Simulation summary

Calculations on rhombohedral ZnTiSb₂O₆ (R3) with r²SCAN+rVV10 yield a formation enthalpy of -2.02 eV atom⁻¹.

With r²SCAN+rVV10, we obtain for hexagonal VAs (P6₃/mmc) a volume of 16.1 Å³/atom.

With r2SCAN, we obtain for Sr2AgF7 (C2) a total magnetic moment per atom of 0.00 μ_B/atom.

Calculations on orthorhombic LaMgSi₂ (Cmcm) with r2SCAN yield a calculated density of 4.21 g cm⁻³, an energy relative to the most stable decomposition products of 38 meV atom⁻¹, an E_coh of 4.33 eV atom⁻¹ and a total density of states (TDOS) at EF of 0.46 per eV per atom.

Calculations on Fe2PdAg (R-3m) with r2SCAN yield a calculated density of 9.49 g cm⁻³, an energy relative to the most stable decomposition products of 86 meV atom⁻¹, an E_coh of 4.06 eV atom⁻¹ and a total density of states (TDOS) at EF of 0.46 per eV per atom.

With r2SCAN, we obtain for Sc5Nb3Fe6Be9Al (R3m) a total magnetic moment per atom of 0.32 μ_B/atom.

With r²SCAN+rVV10, we obtain for trigonal Te₂S₅ (P3₁21) a calculated density of 3.67 g cm⁻³, an energy relative to the most stable decomposition products of 49 meV atom⁻¹ and an E_coh of 2.86 eV atom⁻¹.

With r2SCAN, we obtain for CsInO2 (I-42d) a calculated density of 5.52 g cm⁻³ and an energy relative to the most stable decomposition products of 2 meV atom⁻¹.

Calculations on orthorhombic MoOs₈Ir (Amm2) with r2SCAN yield a bulk elastic modulus of 407 GPa.

With r2SCAN, we obtain for the (100) surface of Mn2O(PO4) (C2/c) a surface energy σ of 0.80 J/m^2.

With r2SCAN, we obtain for orthorhombic InZr₂TiN₅ (Cmc2₁) a volume of 11.7 Å³/atom.

With r2SCAN, we obtain for Mn2CuAl3 (C2/m) a maximum local moment m_max of 3.13 Bohr magnetons, a saturation magnetization of 0.00 T, an unsigned degree of spin polarisation at EF of 0.00 % and a ferromagnetic stabilization energy relative to the lowest competing magnetic order of -117 meV per magnetic atom.

Calculations on rhombohedral Ti₄CN₂ (R-3m) (spin polarisation off) with r²SCAN+rVV10 yield a calculated density of 5.08 g cm⁻³, an E_coh of 6.82 eV atom⁻¹ and a total density of states (TDOS) at EF of 0.364 per eV per atom.

Calculations on Cs15NaAu16 (Fm-3m) with HSE06 yield a calculated band gap with SOC of 0.62 eV.

With r²SCAN+rVV10, we obtain for orthorhombic K₂Mg₃SiAs₄ (C222) a shear modulus G of 15 GPa and a Young's modulus of 38 GPa.

Calculations on orthorhombic LuSc₃O₆ (Pcca) with r2SCAN yield a calculated density of 5.44 g cm⁻³, an energy relative to the most stable decomposition products of 11 meV atom⁻¹ and an E_coh of 7.19 eV atom⁻¹.